Computed values

ZnInAsSe(112̄0) surface [R3m, no. 160], film 12.5 angstroms in thickness by LDA => theoretical direct gap E_g,dir 1.018 eV
Pd₂Cu₂InSn(100) surface [I4mm, no. 107], film 5.6 angstroms in thickness by r²SCAN => electronic density of states near the Fermi level (within about 0.2 eV) 0.382 states/eV per atom
Li5CuO4 [C2/m], (100) surface, 4.5 Å film by SevenNet-0 (machine-learned potential) => surface formation energy 1.31 J m⁻²
Sr₄In₂Ga [R3̄m, no. 166] by r²SCAN => a-axis length 5.662 angstrom, c 27.98 angstrom, mass per unit volume 4.168 g cm⁻³, mean distance to the closest neighbouring atom 3.420 angstrom, closest atom–atom distance 3.411 angstrom
SnTeS₄ [P2/m, no. 10], atomically thin sheet, layer count 1 by HSE06+D3 => mean distance to the closest neighbouring atom 2.580 angstrom, thickness between the outermost atoms 3.007 angstrom, a-axis length 3.705 angstrom, lattice parameter b 6.446 angstrom
InGaSe₃ [Cmc2₁, no. 36], atomically thin sheet, layer count 1 by PET-OMat-S+D3(BJ) (machine-learned potential) => energy of cleavage 0.32 J m⁻²
Y₃PdCu₂ [P4/mmm, no. 123], neutral Cu-site vacancy (V(Cu)), 24-atom host supercell by rMS-RPBEl => electronic density of states near the Fermi level (within about 0.4 eV) 0.745 states/eV per atom
Zr₈Ga₄BC₃ [R3̄m, no. 166] by HSE => electronic density of states near the Fermi level (within about 0.4 eV) 0.336 states/eV per atom